DFT results

Formula	Space group	System	Functional	Remark	Result
TaW4Mo	No. 11	(001)-oriented surface, slab thickness = 15.5 Å	MS-PBEl	-	density of states N(E) averaged over approximately EF ± 0.2 eV 0.532 states/eV per atom
In8PAs6Sb	No. 8	neutral Sb on the As site (Sb_As) (site 5 of 6), 32-atom host supercell, chemical potentials taken from the elemental phases	BEEF-vdW	doubtful: it includes the strain energy of another functional's geometry	formation energy 0.60 eV
Ag8Cu	No. 162	-	PBEsol	doubtful	density of states N(E) averaged over approximately EF ± 0.4 eV 0.285 states/eV per atom
AgAuCuSn	No. 156	(11-20)-oriented surface, slab thickness = 6.3 Å	rev-vdW-DF2	doubtful	density of states N(E) averaged over approximately EF ± 0.2 eV 0.344 states/eV per atom
LaAg3Sb2	No. 164	(10-10)-oriented surface, slab thickness = 16.0 Å	r2SCAN+D3(BJ)	doubtful	work function 4.22 eV
Hf5MoRu4	No. 123	-	HSE06	-	theoretical energy band gap 0.00 eV
CuWO3F2	P21/m	Ag substituting for Cu, 1 in 4	r2SCAN+rVV10	-	substitution energy E_sub 1.52 eV
Zn3S2Te	P3m1	(11-20) surface, 7.9 Å film	r2SCAN	-	surface energy γ 0.30 J/m2
Ga4N2AsSb	P-4m2	P substituting for Sb, 1 in 4	HSE06	doubtful	substitution energy E_sub -1.44 eV
RhMnNi2Se8	No. 12	-	HSE06	not the ground state; doubtful: it includes the strain energy of another functional's geometry	formation energy -0.41 eV/atom
ZrTiV2N4	R-3m	-	optB86b-vdW	-	density of states N(E) averaged over approximately EF ± 0.4 eV 0.661 states/eV per atom
Y3AuAl3Si2	No. 189	(10-10)-oriented surface, slab thickness = 17.9 Å	HSE06	-	work function 2.78 eV
NaRhS2	P-3m1	(11-20) surface, 7.2 Å film	GW (G₀W₀@r2SCAN)	-	theoretical energy band gap 1.47 eV
YZr2Ga9	No. 123	Ta at the Zr position (Ta_Zr), 1-in-4 replacement	HSEsol	-	density of states N(E) averaged over approximately EF ± 0.4 eV 0.338 states/eV per atom
Cs2UO4	No. 139	(100)-oriented surface, slab thickness = 8.7 Å	r2SCAN	-	ionization potential 3.66 eV
L12 TiPd3	No. 221	Au at the Ti position (Au_Ti), 1-in-8 replacement	r2SCAN	doubtful	density of states N(E) averaged over approximately EF ± 0.4 eV 0.367 states/eV per atom
Sc2CoIn	No. 123	-	PBEsol	-	lowest q = 0 optical phonon frequency ν_opt (minus sign if imaginary) 106.4 cm^-1
Sc2HfPt9	P4/mmm	neutral Hf-on-Sc antisite, 24-atom cell	SCAN	-	density of states N(E) averaged over approximately EF ± 0.4 eV 0.415 states/eV per atom
Si3C	Cmcm	neutral C vacancy, 32-atom cell, C-rich	MACE-MPA-0 (machine-learned potential)	doubtful: it relaxed to a cell whose proportions differ from the given one's by over 8%	formation energy 0.93 eV
MnGaGe	No. 129	-	PBEsol+DMFT	-	largest screened d-shell local moment in the paramagnetic phase 2.466 Bohr magnetons; maximum short-time (τ = 0) d-shell moment 2.939 Bohr magnetons
Pd4Cu3Ga2	-	(10-10)-oriented slab, slab thickness of about 7 Å, indexed in the ordered cell, Cu atoms nearest the surface replaced with Zn	r2SCAN	doubtful	density of states N(E) averaged over approximately EF ± 0.2 eV 0.361 states/eV per atom
TaCoAl5	No. 123	Ru at the Co position (Ru_Co), 1-in-4 replacement	LDA	-	density of states N(E) averaged over approximately EF ± 0.4 eV 0.470 states/eV per atom
Cu2PS4	I-42m	(101) surface, 13.8 Å film	rMS-RPBEl	-	theoretical energy band gap 0.00 eV
In6Al2P5Sb3	Pm	Ru substituting for In (site 5 of 6), 1 in 12	optPBE-vdW	-	substitution energy E_sub 1.42 eV